compound; space group; system; functional; bulk modulus [GPa]
Al2 Ge1 Se1; No. 122; -; SevenNet-0 (machine-learned potential); 48
Al1 Be1 Ir1 Ti1; No. 216; -; N12; 187
Lu3PbC; Pm-3m; on the lattice of Lu3SnC; PET-OMat-S (machine-learned potential); 92
HfCdMg2; P4/mmm; on the lattice of TiCdMg2; DFT (PBEsol); 91
LuSe2; C2/m; -; DFT (PBEsol); 41
Ca1 Ga2 Ge1 O6; No. 148; -; r2SCAN meta-GGA; 127
Cl4 Cs2 I2 Sn1; No. 139; -; DFT (PBEsol); 11
K3SeO4F; P-43m; -; PET-OMat-S (machine-learned potential); 28
HgBeS2; R3m; -; PET-OMAD-S (machine-learned potential); 69
Ca1 Co2 Ga1 Y1; No. 44; -; MACE-MPA-0 (machine-learned potential); 76
Rb4ZrTiBi4; I222; -; HSE06 hybrid DFT; 15
Ni1 Si2 Ti1; No. 63; -; DFT (PBEsol); 159